Relaxed structures from a DFT study of interstitial He at the 1/2⟨111⟩ screw dislocation in Nb (Im-3m)

They can include metastable forms and reference structures, such as a clean host or a free molecule. Learned potentials proposed many of the starting structures, and made any amorphous part.

The defect in the dipole's cell (HeNb405), relaxed in PBEsol with the first 207 atoms held:
406
Lattice="20.0833 -20.8592 1.4861 20.0833 20.8592 -1.4861 0 0 8.5031" pbc="T T T"
Nb 27.617 10.427 -0.593
Nb 23.689 8.079 -0.38
Nb 23.69 12.772 -0.394
Nb 23.645 3.387 -0.24
Nb 19.57 1.177 -0.067
Nb 15.473 -1.025 0.122
Nb 30.234 5.734 0.209
Nb 4.822 -1.022 0.353
Nb 26.309 8.07 0.441
Nb 26.31 12.783 0.428
Nb 11.457 -8.085 0.644
Nb 11.462 -3.385 0.558
Nb 26.294 3.367 0.585
Nb 8.775 1.329 0.714
Nb 36.821 3.387 0.676
Nb 4.669 3.598 0.686
Nb 22.357 5.752 0.654
Nb 18.316 3.533 0.764
Nb 7.535 -5.726 0.917
Nb 22.243 1.089 0.862
Nb 14.212 1.311 0.86
Nb 18.139 -1.093 1.017
Nb 32.847 5.721 0.962
Nb 18.024 -5.757 1.225
Nb 3.562 -3.392 1.203
Nb 7.447 -1.036 1.178
Nb 28.925 8.08 1.235
Nb 18.022 -15.104 1.255
Nb 18.009 -10.43 1.293
Nb 14.088 -3.372 1.294
Nb 28.92 3.38 1.321
Nb 14.072 -8.076 1.438
Nb 25.001 10.426 1.438
Nb 14.071 -12.788 1.451
Nb 3.401 1.272 1.47
Nb 24.992 5.721 1.502
Nb 24.991 15.132 1.475
Nb 10.149 -10.432 1.682
Nb 10.148 -5.739 1.67
Nb 10.145 -1.034 1.655
Nb 20.987 3.453 1.705
Nb 16.892 1.268 1.823
Nb 20.811 -1.182 1.946
Nb 20.809 -19.681 2.008
Nb 6.207 -3.37 2.03
Nb 31.542 8.079 2.007
Nb 20.682 -5.812 2.14
Nb 16.736 -3.391 2.119
Nb 12.847 -1.041 2.131
Nb 20.678 -15.047 2.173
Nb 20.67 -10.429 2.211
Nb 27.617 10.427 2.242
Nb 16.691 -12.777 2.273
Nb 16.692 -8.084 2.259
Nb 2.158 -1.094 2.29
Nb 27.621 5.722 2.292
Nb 12.761 -5.727 2.421
Nb 6.077 1.315 2.434
Nb 23.69 12.772 2.44
Nb 12.764 -10.432 2.472
Nb 23.689 8.079 2.455
Nb 11.511 1.324 2.578
Nb 23.645 3.387 2.594
Nb 8.84 -8.084 2.707
Nb 8.831 -3.384 2.768
Nb 19.57 1.177 2.767
Nb 19.394 -3.457 3.008
Nb 15.473 -1.025 2.956
Nb 30.234 5.734 3.043
Nb 19.392 -17.403 3.054
Nb 19.336 -8.107 3.14
Nb 15.39 -15.137 3.239
Nb 19.334 -12.752 3.156
Nb 15.388 -5.726 3.211
Nb 4.822 -1.022 3.187
Nb 15.38 -10.431 3.275
Nb 26.309 8.07 3.276
Nb 26.31 12.783 3.262
Nb 11.462 -3.385 3.392
Nb 26.294 3.367 3.419
Nb 11.457 -8.085 3.478
Nb 8.775 1.329 3.548
Nb 36.821 3.387 3.51
Nb 4.669 3.598 3.52
Nb 22.357 5.752 3.488
Nb 18.316 3.533 3.599
Nb 22.243 1.089 3.696
Nb 14.212 1.311 3.694
Nb 7.535 -5.726 3.752
Nb 32.847 5.721 3.796
Nb 18.139 -1.093 3.851
Nb 22.059 -17.322 4
Nb 3.562 -3.392 4.038
Nb 7.447 -1.036 4.012
Nb 18.022 -15.104 4.089
Nb 18.009 -10.43 4.128
Nb 18.024 -5.757 4.059
Nb 14.088 -3.372 4.128
Nb 28.925 8.08 4.069
Nb 28.92 3.38 4.155
Nb 14.071 -12.788 4.286
Nb 14.072 -8.076 4.272
Nb 3.401 1.272 4.305
Nb 24.992 5.721 4.336
Nb 25.001 10.426 4.272
Nb 24.991 15.132 4.309
Nb 10.149 -10.432 4.517
Nb 10.148 -5.739 4.504
Nb 10.145 -1.034 4.489
Nb 20.987 3.453 4.539
Nb 16.892 1.268 4.657
Nb 20.809 -19.681 4.843
Nb 20.811 -1.182 4.78
Nb 31.542 8.079 4.841
Nb 6.207 -3.37 4.864
Nb 20.678 -15.047 5.007
Nb 20.67 -10.429 5.046
Nb 20.682 -5.812 4.975
Nb 16.736 -3.391 4.953
Nb 12.847 -1.041 4.966
Nb 16.691 -12.777 5.107
Nb 16.692 -8.084 5.093
Nb 2.158 -1.094 5.124
Nb 27.621 5.722 5.127
Nb 27.617 10.427 5.076
Nb 12.764 -10.432 5.306
Nb 12.761 -5.727 5.255
Nb 6.077 1.315 5.268
Nb 23.689 8.079 5.289
Nb 23.69 12.772 5.275
Nb 11.511 1.324 5.412
Nb 23.645 3.387 5.428
Nb 8.84 -8.084 5.541
Nb 8.831 -3.384 5.602
Nb 19.57 1.177 5.602
Nb 19.394 -3.457 5.843
Nb 15.473 -1.025 5.79
Nb 19.392 -17.404 5.888
Nb 30.234 5.734 5.878
Nb 19.334 -12.752 5.99
Nb 19.336 -8.107 5.975
Nb 15.388 -5.726 6.045
Nb 4.822 -1.022 6.022
Nb 15.39 -15.137 6.073
Nb 15.38 -10.431 6.11
Nb 26.309 8.07 6.11
Nb 26.31 12.783 6.096
Nb 11.462 -3.385 6.226
Nb 11.457 -8.085 6.313
Nb 26.294 3.367 6.254
Nb 36.821 3.387 6.344
Nb 22.357 5.752 6.322
Nb 8.775 1.329 6.382
Nb 18.316 3.533 6.433
Nb 4.669 3.598 6.355
Nb 22.243 1.089 6.53
Nb 14.212 1.311 6.529
Nb 7.535 -5.726 6.586
Nb 32.847 5.721 6.63
Nb 18.139 -1.093 6.686
Nb 22.059 -17.322 6.834
Nb 7.447 -1.036 6.847
Nb 18.022 -15.104 6.923
Nb 18.024 -5.757 6.894
Nb 3.562 -3.392 6.872
Nb 28.925 8.08 6.903
Nb 18.009 -10.43 6.962
Nb 14.088 -3.372 6.962
Nb 28.92 3.38 6.99
Nb 14.071 -12.788 7.12
Nb 14.072 -8.075 7.106
Nb 3.401 1.272 7.139
Nb 25.001 10.426 7.107
Nb 24.991 15.132 7.143
Nb 24.992 5.721 7.171
Nb 10.148 -5.739 7.339
Nb 10.145 -1.034 7.324
Nb 10.149 -10.432 7.351
Nb 20.987 3.453 7.373
Nb 16.892 1.268 7.491
Nb 20.811 -1.182 7.614
Nb 20.809 -19.681 7.677
Nb 6.207 -3.37 7.699
Nb 31.542 8.079 7.675
Nb 20.678 -15.047 7.841
Nb 20.682 -5.812 7.809
Nb 16.736 -3.391 7.787
Nb 12.847 -1.041 7.8
Nb 16.691 -12.777 7.942
Nb 20.67 -10.429 7.88
Nb 16.692 -8.084 7.927
Nb 2.158 -1.094 7.958
Nb 27.621 5.722 7.961
Nb 12.764 -10.432 8.14
Nb 12.761 -5.727 8.089
Nb 6.077 1.315 8.103
Nb 11.511 1.324 8.247
Nb 8.84 -8.084 8.375
Nb 8.831 -3.384 8.437
Nb 19.392 -17.403 8.723
Nb 19.394 -3.457 8.677
Nb 19.334 -12.752 8.824
Nb 19.336 -8.107 8.809
Nb 15.39 -15.137 8.907
Nb 15.38 -10.431 8.944
Nb 15.388 -5.726 8.88
Nb 22.059 -17.322 9.669
Nb 20.992 17.399 -1.177
Nb 11.524 10.405 -0.658
Nb 15.652 8.133 -0.407
Nb 15.675 12.698 -0.414
Nb 19.7 5.807 -0.261
Nb 19.715 10.424 -0.341
Nb 19.703 15.045 -0.301
Nb 34.177 3.369 -0.152
Nb 15.621 3.588 -0.24
Nb 6.01 5.875 -0.107
Nb 19.575 19.678 -0.13
Nb 30.235 1.037 0.223
Nb 10.139 3.646 0.217
Nb 10.149 8.146 0.205
Nb 27.478 -3.619 0.4
Nb 36.985 -1.27 0.409
Nb 14.296 10.399 0.446
Nb 14.277 5.865 0.534
Nb 18.37 8.125 0.619
Nb 22.374 10.426 0.583
Nb 18.363 12.72 0.594
Nb 22.36 15.098 0.622
Nb 32.936 1.04 0.698
Nb 18.327 17.322 0.71
Nb 31.618 -5.855 0.869
Nb 26.166 -1.314 1.022
Nb 8.756 5.876 1.032
Nb 22.063 -3.537 1.116
Nb 35.719 -3.588 1.19
Nb 31.605 -1.322 1.16
Nb 22.014 -12.723 1.276
Nb 22.017 -8.133 1.261
Nb 12.9 8.137 1.336
Nb 12.932 12.68 1.325
Nb 26.091 -10.431 1.436
Nb 26.099 -5.875 1.354
Nb 35.562 1.022 1.525
Nb 12.898 3.605 1.486
Nb 17.027 10.413 1.501
Nb 17.016 15.001 1.544
Nb 17.007 5.851 1.587
Nb 21.049 8.101 1.571
Nb 21.048 12.749 1.552
Nb 30.228 -8.163 1.674
Nb 30.238 -3.643 1.668
Nb 20.993 17.399 1.658
Nb 24.906 1.022 1.758
Nb 7.386 3.613 1.791
Nb 31.55 3.382 1.945
Nb 34.377 -5.867 1.986
Nb 24.76 -3.595 2.125
Nb 28.867 -1.326 2.139
Nb 11.527 5.868 2.221
Nb 11.523 10.404 2.175
Nb 24.73 -12.707 2.301
Nb 24.736 -8.149 2.291
Nb 34.307 -1.309 2.277
Nb 38.226 1.091 2.423
Nb 15.649 8.137 2.426
Nb 15.67 12.694 2.401
Nb 28.849 -10.437 2.535
Nb 28.851 -5.88 2.496
Nb 19.717 10.423 2.497
Nb 19.705 15.044 2.535
Nb 27.531 1.038 2.582
Nb 15.621 3.587 2.594
Nb 19.701 5.806 2.574
Nb 34.175 3.368 2.682
Nb 6.009 5.877 2.727
Nb 19.576 19.678 2.705
Nb 32.994 -3.606 2.917
Nb 23.488 -1.272 2.892
Nb 10.142 8.137 3.037
Nb 23.378 -5.861 3.133
Nb 30.233 1.035 3.058
Nb 10.139 3.645 3.051
Nb 23.37 -14.995 3.161
Nb 23.368 -10.427 3.21
Nb 27.48 -3.611 3.232
Nb 36.984 -1.271 3.244
Nb 14.3 10.387 3.265
Nb 27.469 -12.706 3.389
Nb 27.479 -8.163 3.38
Nb 14.277 5.863 3.368
Nb 22.373 10.426 3.417
Nb 18.371 12.717 3.432
Nb 32.937 1.04 3.532
Nb 18.367 8.125 3.454
Nb 22.36 15.098 3.456
Nb 18.326 17.32 3.544
Nb 31.62 -5.868 3.683
Nb 26.165 -1.313 3.855
Nb 8.756 5.873 3.867
Nb 35.718 -3.596 4.021
Nb 22.064 -3.538 3.951
Nb 31.603 -1.316 3.99
Nb 12.984 12.637 4.025
Nb 22.014 -12.724 4.11
Nb 22.02 -8.133 4.095
Nb 26.111 -5.873 4.187
Nb 12.9 8.13 4.174
Nb 26.1 -10.436 4.265
Nb 12.898 3.606 4.32
Nb 17.021 10.418 4.338
Nb 35.565 1.026 4.359
Nb 17.006 5.853 4.42
Nb 21.048 8.101 4.405
Nb 21.047 12.748 4.389
Nb 17.012 14.994 4.379
Nb 30.227 -8.17 4.492
Nb 30.237 -3.631 4.499
Nb 20.993 17.399 4.492
Nb 24.905 1.022 4.592
Nb 7.386 3.613 4.625
Nb 34.378 -5.867 4.817
Nb 31.549 3.384 4.778
Nb 24.76 -3.594 4.959
Nb 28.866 -1.319 4.972
Nb 11.521 10.376 5.004
Nb 24.727 -12.71 5.135
Nb 24.743 -8.152 5.128
Nb 34.31 -1.303 5.109
Nb 11.529 5.866 5.057
Nb 15.651 12.699 5.23
Nb 28.85 -5.873 5.327
Nb 38.228 1.091 5.257
Nb 15.649 8.14 5.269
Nb 19.715 10.422 5.331
Nb 28.849 -10.447 5.363
Nb 27.53 1.039 5.417
Nb 15.621 3.587 5.427
Nb 19.701 5.806 5.406
Nb 19.704 15.045 5.369
Nb 34.176 3.37 5.516
Nb 19.575 19.677 5.538
Nb 6.011 5.877 5.562
Nb 23.488 -1.272 5.727
Nb 32.996 -3.573 5.752
Nb 30.233 1.04 5.891
Nb 10.14 3.645 5.887
Nb 10.147 8.133 5.87
Nb 23.37 -14.996 5.997
Nb 23.369 -10.43 6.043
Nb 23.38 -5.86 5.966
Nb 27.481 -3.613 6.067
Nb 36.986 -1.269 6.076
Nb 14.284 10.408 6.116
Nb 27.467 -12.712 6.219
Nb 27.457 -8.17 6.215
Nb 14.278 5.863 6.203
Nb 18.369 8.127 6.287
Nb 22.374 10.426 6.252
Nb 18.362 12.719 6.257
Nb 22.36 15.098 6.291
Nb 32.938 1.046 6.367
Nb 18.326 17.321 6.379
Nb 31.603 -5.742 6.48
Nb 26.165 -1.313 6.691
Nb 8.758 5.875 6.703
Nb 22.064 -3.538 6.785
Nb 31.608 -1.302 6.831
Nb 22.014 -12.724 6.944
Nb 22.019 -8.134 6.928
Nb 35.722 -3.589 6.859
Nb 26.103 -5.876 7.023
Nb 12.905 8.142 7.004
Nb 26.09 -10.439 7.099
He 31.965 -7.638 7.051
Nb 12.996 12.656 7.123
Nb 35.564 1.024 7.193
Nb 12.898 3.606 7.155
Nb 21.048 8.102 7.24
Nb 17.018 10.416 7.166
Nb 21.046 12.748 7.222
Nb 17.012 15.002 7.21
Nb 30.233 -3.61 7.333
Nb 17.005 5.854 7.253
Nb 30.092 -8.218 7.365
Nb 24.905 1.022 7.427
Nb 7.387 3.614 7.46
Nb 31.551 3.384 7.614
Nb 34.38 -5.857 7.653
Nb 24.758 -3.595 7.792
Nb 28.862 -1.316 7.808
Nb 34.31 -1.304 7.948
Nb 11.529 5.869 7.891
Nb 24.728 -12.708 7.969
Nb 24.727 -8.152 7.961
Nb 38.228 1.092 8.092
Nb 28.825 -10.458 8.208
Nb 28.845 -5.88 8.166
Nb 27.529 1.042 8.252
Nb 32.995 -3.603 8.589
Nb 23.488 -1.272 8.561
Nb 23.37 -14.995 8.831
Nb 23.374 -5.859 8.8
Nb 23.363 -10.429 8.878
Nb 27.469 -12.705 9.059
Nb 27.456 -8.166 9.057

The defect in the dipole's cell (HeNb405), relaxed in PBEsol with the first 204 atoms held:
406
Lattice="20.0833 -20.8592 1.4861 20.0833 20.8592 -1.4861 0 0 8.5031" pbc="T T T"
Nb 27.617 10.427 -0.593
Nb 15.645 8.146 -0.403
Nb 23.689 8.079 -0.38
Nb 23.69 12.772 -0.394
Nb 19.699 5.807 -0.261
Nb 19.711 10.424 -0.332
Nb 15.62 3.591 -0.241
Nb 19.57 1.177 -0.067
Nb 6.013 5.881 -0.106
Nb 15.473 -1.025 0.122
Nb 10.142 3.651 0.221
Nb 10.147 8.156 0.206
Nb 4.822 -1.022 0.353
Nb 26.31 12.783 0.428
Nb 14.277 5.873 0.534
Nb 11.457 -8.085 0.644
Nb 11.462 -3.385 0.558
Nb 18.362 8.129 0.621
Nb 22.372 10.425 0.586
Nb 8.775 1.329 0.714
Nb 4.669 3.598 0.686
Nb 22.357 5.752 0.654
Nb 18.316 3.533 0.764
Nb 7.535 -5.726 0.917
Nb 14.212 1.311 0.86
Nb 18.139 -1.093 1.017
Nb 8.76 5.883 1.038
Nb 18.024 -5.757 1.225
Nb 3.562 -3.392 1.203
Nb 7.447 -1.036 1.178
Nb 22.016 -12.722 1.275
Nb 18.009 -10.43 1.293
Nb 22.019 -8.134 1.258
Nb 14.088 -3.372 1.294
Nb 12.903 8.155 1.34
Nb 26.103 -10.428 1.428
Nb 14.072 -8.076 1.438
Nb 25.001 10.426 1.438
Nb 12.898 3.611 1.486
Nb 24.991 15.132 1.475
Nb 17.003 5.857 1.586
Nb 21.045 8.102 1.573
Nb 21.047 12.747 1.558
Nb 10.148 -5.739 1.67
Nb 10.145 -1.034 1.655
Nb 20.987 3.453 1.705
Nb 16.892 1.268 1.823
Nb 7.389 3.617 1.793
Nb 20.811 -1.182 1.946
Nb 6.207 -3.37 2.03
Nb 20.682 -5.812 2.14
Nb 16.736 -3.391 2.119
Nb 12.847 -1.041 2.131
Nb 20.67 -10.429 2.211
Nb 11.53 5.879 2.225
Nb 27.617 10.427 2.242
Nb 24.733 -12.705 2.3
Nb 16.692 -8.084 2.259
Nb 12.761 -5.727 2.421
Nb 6.077 1.315 2.434
Nb 15.645 8.146 2.431
Nb 23.69 12.772 2.44
Nb 23.689 8.079 2.455
Nb 19.711 10.424 2.502
Nb 11.511 1.324 2.578
Nb 15.62 3.591 2.593
Nb 19.699 5.807 2.573
Nb 8.84 -8.084 2.707
Nb 6.013 5.881 2.729
Nb 8.831 -3.384 2.768
Nb 19.57 1.177 2.767
Nb 19.394 -3.457 3.008
Nb 15.473 -1.025 2.956
Nb 10.147 8.156 3.04
Nb 19.336 -8.107 3.14
Nb 10.142 3.651 3.055
Nb 23.371 -14.994 3.162
Nb 23.37 -10.428 3.205
Nb 15.388 -5.726 3.211
Nb 4.822 -1.022 3.187
Nb 26.31 12.783 3.262
Nb 27.473 -12.699 3.39
Nb 11.462 -3.385 3.392
Nb 14.277 5.873 3.369
Nb 22.372 10.425 3.42
Nb 11.457 -8.085 3.478
Nb 8.775 1.329 3.548
Nb 4.669 3.598 3.52
Nb 22.357 5.752 3.488
Nb 18.362 8.129 3.456
Nb 18.316 3.533 3.599
Nb 14.212 1.311 3.694
Nb 7.535 -5.726 3.752
Nb 18.139 -1.093 3.851
Nb 8.76 5.883 3.872
Nb 3.562 -3.392 4.038
Nb 7.447 -1.036 4.012
Nb 22.016 -12.722 4.109
Nb 18.009 -10.43 4.128
Nb 22.019 -8.134 4.092
Nb 18.024 -5.757 4.059
Nb 14.088 -3.372 4.128
Nb 12.903 8.155 4.175
Nb 26.103 -10.428 4.262
Nb 14.072 -8.076 4.272
Nb 12.898 3.611 4.321
Nb 25.001 10.426 4.272
Nb 24.991 15.132 4.309
Nb 17.003 5.857 4.421
Nb 21.044 8.102 4.407
Nb 21.047 12.747 4.392
Nb 10.148 -5.739 4.504
Nb 10.145 -1.034 4.489
Nb 20.987 3.453 4.539
Nb 7.389 3.617 4.627
Nb 16.892 1.268 4.657
Nb 20.811 -1.182 4.78
Nb 6.207 -3.37 4.864
Nb 20.67 -10.429 5.046
Nb 20.682 -5.812 4.975
Nb 16.736 -3.391 4.953
Nb 12.847 -1.041 4.966
Nb 24.733 -12.705 5.135
Nb 16.692 -8.084 5.093
Nb 11.53 5.879 5.059
Nb 27.617 10.427 5.076
Nb 12.761 -5.727 5.255
Nb 6.077 1.315 5.268
Nb 15.645 8.146 5.265
Nb 23.689 8.079 5.289
Nb 19.711 10.424 5.336
Nb 23.69 12.772 5.275
Nb 11.511 1.324 5.412
Nb 15.62 3.591 5.428
Nb 19.699 5.807 5.407
Nb 8.84 -8.084 5.541
Nb 8.831 -3.384 5.602
Nb 19.57 1.177 5.602
Nb 6.013 5.881 5.563
Nb 19.394 -3.457 5.843
Nb 15.473 -1.025 5.79
Nb 10.142 3.651 5.89
Nb 10.147 8.156 5.874
Nb 23.371 -14.994 5.996
Nb 23.37 -10.427 6.039
Nb 19.336 -8.107 5.975
Nb 15.388 -5.726 6.045
Nb 4.822 -1.022 6.022
Nb 26.31 12.783 6.096
Nb 27.473 -12.699 6.225
Nb 11.462 -3.385 6.226
Nb 14.277 5.873 6.203
Nb 11.457 -8.085 6.313
Nb 22.357 5.752 6.322
Nb 18.362 8.129 6.29
Nb 22.372 10.425 6.254
Nb 8.775 1.329 6.382
Nb 18.316 3.533 6.433
Nb 4.669 3.598 6.355
Nb 14.212 1.311 6.529
Nb 7.535 -5.726 6.586
Nb 18.139 -1.093 6.686
Nb 8.76 5.883 6.706
Nb 7.447 -1.036 6.847
Nb 22.016 -12.722 6.943
Nb 22.019 -8.134 6.926
Nb 18.024 -5.757 6.894
Nb 3.562 -3.392 6.872
Nb 18.009 -10.43 6.962
Nb 14.088 -3.372 6.962
Nb 12.903 8.155 7.009
Nb 26.103 -10.428 7.097
Nb 14.072 -8.075 7.106
Nb 25.001 10.426 7.107
Nb 24.991 15.132 7.143
Nb 12.898 3.611 7.155
Nb 21.045 8.102 7.242
Nb 21.047 12.747 7.226
Nb 10.148 -5.739 7.339
Nb 10.145 -1.034 7.324
Nb 17.003 5.857 7.255
Nb 20.987 3.453 7.373
Nb 16.892 1.268 7.491
Nb 7.389 3.617 7.461
Nb 20.811 -1.182 7.614
Nb 6.207 -3.37 7.699
Nb 20.682 -5.812 7.809
Nb 16.736 -3.391 7.787
Nb 12.847 -1.041 7.8
Nb 20.67 -10.429 7.88
Nb 16.692 -8.084 7.927
Nb 11.53 5.879 7.894
Nb 24.733 -12.705 7.969
Nb 12.761 -5.727 8.089
Nb 6.077 1.315 8.103
Nb 11.511 1.324 8.247
Nb 8.84 -8.084 8.375
Nb 8.831 -3.384 8.437
Nb 19.394 -3.457 8.677
Nb 23.371 -14.994 8.831
Nb 19.336 -8.107 8.809
Nb 23.37 -10.427 8.874
Nb 15.388 -5.726 8.88
Nb 27.473 -12.699 9.059
Nb 20.993 17.396 -1.177
Nb 11.528 10.422 -0.655
Nb 15.651 12.697 -0.419
Nb 19.706 15.038 -0.293
Nb 23.643 3.389 -0.24
Nb 34.192 3.393 -0.145
Nb 19.576 19.673 -0.133
Nb 30.237 5.735 0.205
Nb 30.206 1.033 0.291
Nb 27.469 -3.621 0.395
Nb 37.003 -1.284 0.406
Nb 26.309 8.072 0.441
Nb 14.281 10.422 0.453
Nb 26.293 3.369 0.585
Nb 18.366 12.717 0.606
Nb 22.36 15.097 0.624
Nb 36.831 3.397 0.676
Nb 18.327 17.312 0.714
Nb 31.624 -5.902 0.839
Nb 32.931 1.133 0.849
Nb 22.241 1.09 0.862
Nb 26.158 -1.315 1.015
Nb 32.848 5.737 0.959
Nb 22.061 -3.538 1.116
Nb 35.721 -3.611 1.196
Nb 31.549 -1.378 1.176
Nb 28.923 8.079 1.235
Nb 18.032 -15.097 1.258
Nb 26.096 -5.882 1.343
Nb 28.915 3.384 1.331
Nb 12.912 12.689 1.325
Nb 14.071 -12.777 1.452
Nb 35.574 1.037 1.527
Nb 3.403 1.271 1.469
Nb 24.993 5.722 1.502
Nb 17.013 10.422 1.509
Nb 17.009 14.99 1.555
Nb 10.146 -10.431 1.682
Nb 30.235 -8.171 1.672
Nb 30.221 -3.678 1.672
Nb 20.992 17.398 1.658
Nb 24.904 1.024 1.758
Nb 20.814 -19.682 2.006
Nb 34.368 -5.89 1.985
Nb 31.544 3.409 1.969
Nb 31.539 8.085 2.004
Nb 24.751 -3.598 2.12
Nb 28.847 -1.335 2.14
Nb 20.683 -15.045 2.172
Nb 11.528 10.421 2.179
Nb 16.694 -12.771 2.275
Nb 24.735 -8.153 2.28
Nb 34.299 -1.32 2.264
Nb 2.161 -1.095 2.287
Nb 27.618 5.721 2.292
Nb 38.226 1.092 2.421
Nb 15.652 12.7 2.415
Nb 12.763 -10.427 2.471
Nb 28.855 -10.434 2.532
Nb 28.846 -5.898 2.488
Nb 19.703 15.041 2.541
Nb 27.533 1.038 2.579
Nb 23.643 3.389 2.594
Nb 34.189 3.403 2.686
Nb 19.577 19.675 2.7
Nb 32.987 -3.634 2.909
Nb 23.486 -1.271 2.891
Nb 30.237 5.736 3.045
Nb 19.401 -17.401 3.052
Nb 23.373 -5.865 3.126
Nb 30.224 1.03 3.1
Nb 15.399 -15.119 3.243
Nb 19.337 -12.75 3.157
Nb 27.466 -3.627 3.227
Nb 36.982 -1.276 3.236
Nb 15.38 -10.428 3.277
Nb 26.31 8.071 3.276
Nb 14.281 10.423 3.287
Nb 27.474 -8.166 3.37
Nb 26.292 3.368 3.423
Nb 18.366 12.719 3.439
Nb 36.839 3.398 3.511
Nb 22.36 15.098 3.458
Nb 18.329 17.32 3.544
Nb 32.95 1.068 3.561
Nb 31.618 -5.902 3.674
Nb 22.241 1.09 3.696
Nb 32.851 5.747 3.796
Nb 22.061 -3.538 3.95
Nb 31.577 -1.365 3.934
Nb 26.159 -1.315 3.851
Nb 22.064 -17.324 3.998
Nb 35.713 -3.594 4.025
Nb 18.033 -15.097 4.092
Nb 28.923 8.08 4.069
Nb 26.095 -5.885 4.177
Nb 28.918 3.38 4.165
Nb 12.91 12.688 4.158
Nb 14.073 -12.776 4.287
Nb 3.404 1.271 4.303
Nb 24.992 5.722 4.338
Nb 17.013 10.424 4.343
Nb 35.579 1.032 4.362
Nb 17.009 14.995 4.39
Nb 10.147 -10.431 4.516
Nb 30.234 -8.172 4.505
Nb 30.217 -3.672 4.5
Nb 20.995 17.397 4.492
Nb 24.905 1.024 4.592
Nb 20.815 -19.683 4.838
Nb 34.363 -5.882 4.822
Nb 31.554 3.402 4.787
Nb 31.541 8.086 4.841
Nb 20.685 -15.044 5.007
Nb 24.751 -3.599 4.955
Nb 28.841 -1.338 4.964
Nb 11.528 10.422 5.014
Nb 16.696 -12.769 5.111
Nb 24.734 -8.153 5.114
Nb 34.308 -1.318 5.091
Nb 2.161 -1.095 5.122
Nb 27.621 5.723 5.128
Nb 15.649 12.7 5.249
Nb 12.764 -10.426 5.305
Nb 28.842 -5.9 5.317
Nb 38.237 1.091 5.253
Nb 28.854 -10.434 5.366
Nb 27.535 1.036 5.413
Nb 23.644 3.388 5.429
Nb 19.705 15.042 5.375
Nb 34.201 3.404 5.508
Nb 19.582 19.675 5.533
Nb 32.984 -3.642 5.74
Nb 23.486 -1.271 5.725
Nb 19.402 -17.402 5.885
Nb 30.224 1.019 5.934
Nb 30.237 5.737 5.882
Nb 19.338 -12.749 5.993
Nb 23.372 -5.864 5.961
Nb 15.4 -15.124 6.074
Nb 15.381 -10.427 6.112
Nb 27.462 -3.625 6.06
Nb 36.994 -1.273 6.069
Nb 26.309 8.07 6.11
Nb 14.281 10.422 6.121
Nb 27.474 -8.164 6.205
Nb 32.953 1.107 6.28
Nb 26.294 3.368 6.254
Nb 36.842 3.397 6.348
Nb 18.366 12.718 6.273
Nb 22.36 15.098 6.293
Nb 18.332 17.314 6.38
Nb 31.621 -5.907 6.505
Nb 22.241 1.09 6.53
Nb 32.85 5.735 6.631
Nb 31.492 -1.458 6.668
Nb 26.157 -1.317 6.69
Nb 22.063 -17.323 6.832
Nb 22.061 -3.538 6.784
Nb 18.033 -15.096 6.926
Nb 35.73 -3.609 6.859
Nb 28.924 8.079 6.903
Nb 26.093 -5.884 7.011
Nb 28.926 3.379 6.998
Nb 12.911 12.687 6.992
Nb 14.074 -12.777 7.122
Nb 3.404 1.271 7.137
Nb 35.588 1.039 7.193
Nb 24.992 5.722 7.171
Nb 17.013 10.421 7.177
Nb 17.013 14.986 7.226
Nb 10.148 -10.431 7.35
Nb 30.235 -8.172 7.341
Nb 30.203 -3.7 7.326
Nb 24.905 1.024 7.428
Nb 31.559 3.378 7.615
Nb 20.817 -19.681 7.673
Nb 34.368 -5.888 7.657
He 32.747 -0.257 7.74
Nb 31.542 8.086 7.675
Nb 20.682 -15.045 7.842
Nb 24.75 -3.601 7.79
Nb 28.848 -1.335 7.805
Nb 16.695 -12.77 7.945
Nb 24.734 -8.153 7.949
Nb 34.399 -1.383 7.949
Nb 2.16 -1.094 7.956
Nb 27.621 5.722 7.96
Nb 12.764 -10.427 8.14
Nb 38.232 1.093 8.089
Nb 28.854 -10.433 8.201
Nb 28.845 -5.898 8.153
Nb 27.531 1.036 8.249
Nb 32.98 -3.636 8.586
Nb 23.485 -1.272 8.559
Nb 19.401 -17.401 8.722
Nb 19.337 -12.749 8.826
Nb 23.372 -5.864 8.796
Nb 15.394 -15.129 8.916
Nb 15.381 -10.428 8.945
Nb 27.475 -8.165 9.04
Nb 22.063 -17.323 9.667
